First-principles data

amorphous In-Ga-Zn oxide (In:Ga:Zn = 1:1:2), In atom (bonded to 5 O at 2.06 to 2.34 Å), defect-free, quenched sample 7 by r2SCAN with semicore states (remark: such values missed their lab check, which had only other elements; a learned potential made the glass; the sign means little, as η is near 1) → quadrupole coupling C_Q of ¹¹⁵In -215 MHz
clean TiN(100), Cl atom (bonded to Si, and to Ti of the surface; Cl-Si 2.17 Å, Cl-surface Ti 2.71 Å) of intact adsorbed SiMeCl3, coverage = 0.86/nm2 by PBEsol ΔSCF on r2SCAN+rVV10 geometries (remark: not checked against measurements; at best metastable, as a reacted form is lower) → core-level Cl 2p3/2 binding-energy shift (relative to Cl bonded to Si in gaseous SiMeCl3, after adding the adsorbate-free surface's work function) -3.34 eV
gaseous SOF4, name: thionyl tetrafluoride by binary-encounter-Bethe (BEB) theory on G0W0 levels//ωB97X-D3(BJ) (remark: not checked against measurements) → electron energy at the peak of the ionization cross section 117 eV
InGaZnO4 in the amorphous phase, O atom (bonded to 1 In, 1 Ga and 1 Zn; 2.48 Å from the defect) at interstitial H (charge -1; as H on metal; nearest metals In at 1.8 Å, In at 2.2 Å, Zn at 2.4 Å, Ga at 3.1 Å and Ga at 3.3 Å) by DFT-r2SCAN (remark: such values missed their lab check; a learned potential made the glass; usually not the lowest form at this charge; includes a lasting rearrangement of the glass) → quadrupole coupling C_Q of ¹⁷O 4.90 MHz, field-gradient asymmetry η 0.46
wurtzite ZnO (space group P63mc), Mo on Zn's site, net spin 0 μB at charge +4 and 1 μB at charge +3 by DD-r2SCAN (remark: an unsure charge correction; such values missed their lab check) → relaxation energy (charge +4, from the geometry of charge +3) 1.08 eV, Huang Rhys factor (charge +4, from the geometry of charge +3) 37, effective phonon energy (charge +4, along the +4/+3 configuration coordinate) 26 meV, relaxation energy (charge +3, from the geometry of charge +4) 1.21 eV, Huang Rhys factor (charge +3, from the geometry of charge +4) 41, effective phonon energy (charge +3, along the +4/+3 configuration coordinate) 26 meV
the reaction Si3H8* → SiH3SiH2* + SiH3* on Ni-terminated δ-Ni2Si(100) (axes b < a < c) precovered with 5.7 CO per nm², 1.05 nm² cell by harmonic transition-state theory on rev-vdW-DF2 (remark: this method missed its lab check on clean surfaces' barriers; the barrier may be too high, as the path starts above the reactants' lowest state) → log10 of the reaction probability per collision from the gas (300 °C, if the layer doesn't block it) -2.4
monoclinic zirconia, C substitutional on O neighboring a Ge substitutional on Zr, charge +1, spin 1/2, on the O site with 4 Zr at a mean 2.21 Å, about C1 symmetry, nucleus: O with 3 Zr at 2.09 to 2.18 Å, 2.73 Å from the atom with the most spin by r2SCAN on HSE06 geometries (remark: this charge is never the stable one; in a test radical the isotropic part was over 25% off the all-electron value) → isotropic ¹⁷O hyperfine coupling a -11.1 MHz, axial ¹⁷O hyperfine coupling b (A∥ = a + 2b) -3.22 MHz
4H-silicon carbide (space group P63mc), Ga substitutional on Si neighboring a Mg substitutional on Si, most stable configuration of each charge state by DFT-r2SCAN (remark: the spin is unsure; not checked against measurements) → lowest principal value of the elastic dipole (positive if it expands the crystal) (charge -1, Fermi level at the valence band top) 13.6 eV, middle principal value of the elastic dipole (positive if it expands the crystal) (charge -1, Fermi level at the valence band top) 14.6 eV, highest principal value of the elastic dipole (positive if it expands the crystal) (charge -1, Fermi level at the valence band top) 21.3 eV
BSG oxide with a 4:15 B-to-Si atomic ratio (simulation cell Si30B8O72), reaction Si-O + NH3 → Si-NH2 + H-O of one molecule with one Si-O bond, site selected as typical, Si–O distance 1.61 Å, first shell of 4 O for the attacked Si and 2 Si for the leaving O, Si–O–Si = 144° by r2SCAN on r2SCAN+rVV10 geometries (remark: the same calculation in r2SCAN+rVV10 missed its lab check on reaction energies; the glass is a bond-switching model) → reaction energy (from the free gas and the empty glass, negative if favourable) 1.03 eV
As vacancy near the interface of pseudomorphic In0.5Ga0.5As on InP(001), 6.6 Å into the In0.5Ga0.5As from interface 1, at a site bonded to 2 Ga + 2 In, Fermi level at the VBM of In0.5Ga0.5As, against grey As by DFT-HSE06 (remark: one site in one model; the defect moves or rebonds away from this site; not converged with the cell's size; not checked against measurements) → formation energy (charge -3) 5.72 eV
hafnium diboride (space group P6/mmm), interstitial Co diffusion by DFT-r2SCAN (remark: not checked against measurements; may not be converged with the cell's size) → solution energy at the highest saddle (against bulk Co) 8.52 eV
amorphous SiO2 surface carrying 4.1 × 10¹⁴ OH/cm², band of the Mo-Cl stretch of Cl bonded to Mo (one mode per cell) at the reacting site before the step O-H* + (O)2MoCl3* → (O)3MoCl2* + HCl (earlier: MoCl5 binds at O-H and loses Cl as HCl, then the grafted group loses Cl as HCl to another O-H), cell area 1.5 nm² by rev-vdW-DF2 (remark: one small patch, and a learned potential made the glass) → mean length of the stretching bonds 2.253 Å
monoclinic hafnium oxide (space group P21/c), Ba substitutional on Hf neighboring the Cu interstitial, charge 0, spin 1/2, about C1 symmetry, nucleus: O with 1 Cu at 1.93 Å and 3 Hf at 2.13 to 2.21 Å, 1.93 Å from the atom with the most spin by DFT-HSE06 → isotropic ¹⁷O hyperfine coupling a -34.5 MHz, axial ¹⁷O hyperfine coupling b (A∥ = a + 2b) -17.5 MHz, quadrupole coupling eQVzz/h of ¹⁷O -3.07 MHz, field-gradient asymmetry η 0.63, net spin on the atom (in its Voronoi cell) 0.095 electrons, net s spin on the atom (in its PAW sphere) 0.005 electrons
initially bare tetragonal SrTiO3(001), SrO-ended, after adsorbing 5.0 HBr per nm², reaction HBr(g) → HBr(surface, split or whole), 1.21 nm² cell by RPA@PBEsol//r2SCAN+rVV10 (remark: not checked against measurements; a rebuilt layer, which a real surface needn't reach) → mean reaction energy (from zero up to this coverage) -2.10 eV
loss of the cyclo-C(CH2)CHCHCHCH ligand from Pt(cyclo-C(CH2)CHCHCHCH)(CH3)3* to the Pt(111) surface, leaving Pt(CH3)3* by RPBE//rev-vdW-DF2 (remark: an adsorbate's ring lies on the surface, and has nearly left its metal) → activation barrier from the adsorbed reactant 0.00 eV
Ruddlesden-Popper phase Ca4Zr3O10, single-domain P21/c phase at 0 K, (001) thin film with -2% in-plane biaxial strain, axes as in the undistorted RP cell, a ≤ b, strain held fixed by DFT (LDA) (remark: not checked against measurements; the Ruddlesden-Popper cell can't hold tilts that may lower it) → permittivity between fields of ±1 MV/cm (normal to the film) 41.7, polarization induced by 1 MV/cm (normal to the film) 3.61 μC/cm², energy density stored at 1 MV/cm (normal to the film) 1.78 J/cm³
In-Ga-O in the amorphous phase (In:Ga at. ratio 1:2), Ga atom (bonded to 4 O at 1.83 to 1.88 Å) (the lower in coupling of 2 such), melt-quench model no. 5, without defects by LAK on r2SCAN geometries (remark: such values missed their lab check; a learned potential made the glass) → quadrupole coupling C_Q of ⁷¹Ga -16.1 MHz
In-Zn-O in the amorphous phase (In:Zn at. ratio 1:2), Zn atom (bonded to 4 O; 3.30 Å from the defect) at interstitial H (charge -1; as H on metal; nearest metals Zn at 1.6 Å, Zn at 1.8 Å, Zn at 2.5 Å, In at 2.9 Å and Zn at 3.3 Å) by LAK on r2SCAN geometries (remark: such values missed their lab check; a learned potential made the glass; usually not the lowest form at this charge) → quadrupole coupling C_Q of ⁶⁷Zn -13.5 MHz
wurtzite GaN (space group P63mc), interstitial Zn, neutral by DFT-HSE06 → distance from Zn to Ga (the 2nd to 3rd nearest Ga) 2.36 Å, stretching force constant between Zn and Ga (the 2nd to 3rd nearest Ga) 7.9 eV/Å², distance from Zn to Ga (the 4th to 5th nearest Ga) 2.58 Å, stretching force constant between Zn and Ga (the 4th to 5th nearest Ga) 3.8 eV/Å²
one additional Cl atom incorporated in an amorphous Ru80P20 matrix, in one cell, at the highest saddle of the easiest endless path, with nearby atoms Ru 2.25, Ru 2.27, Ru 2.29, Ru 2.37 Å away by DFT-r2SCAN (remark: a learned potential made the glass; no mode is imaginary here, as the unstable one also moves the host) → vibrational frequency of Cl in the fixed host (lowest of three modes) 260 cm⁻¹, vibrational frequency of Cl in the fixed host (middle of three modes) 316 cm⁻¹, vibrational frequency of Cl in the fixed host (highest of three modes) 382 cm⁻¹
the reaction Ir(CH2CHCH2)3(g) → Ir(s) + 2 CH2CCH2(g) + 3/2 C2H2(g) + 2 H2(g) by CCSD(T) with measured sublimation enthalpies → reaction enthalpy at 298 K 5.16 eV
(111)-oriented polar orthorhombic Hf0.5Zr0.5O2 (space group Pca2_1) between short-circuited (0001)-oriented ruthenium electrodes, 6 cation planes thick, ordered alloy, hcp Ru strained to fit the film, abrupt single-domain model, polarization counted from cubic fluorite, with Hf in place of all the outermost cations at its top interface, polarized toward the top interface by TASK on r2SCAN+rVV10 geometries (remark: not checked against measurements) → out-of-plane electric field in the film (negative if it opposes the polarization) 0.8 MV/cm
zinc- and hafnium-codoped wurtzite AlN, with 8.33% and 8.33% of cation sites occupied, respectively, (0001) film, equibiaxial strain +2%, one SQS realization (Al40Zn4Hf4N48), lowest unconstrained path found for polarization switching in 48 f.u. by DFT (LDA) (remark: not checked against measurements) → switching barrier 70.6 meV per formula unit
α-alumina (space group R-3c), N substitutional on O neighboring a Zn substitutional on Al, charge 0, spin 1, about C1 symmetry, nucleus: O with 4 Al at 1.85 to 2.03 Å, 2.7 Å from the atom with the most spin by DD-PBE0 on HSE06 geometries → isotropic ¹⁷O hyperfine coupling a -5.90 MHz, axial ¹⁷O hyperfine coupling b (A∥ = a + 2b) -3.61 MHz, quadrupole coupling eQVzz/h of ¹⁷O 2.22 MHz, net spin on the atom (in its Voronoi cell) 0.037 electrons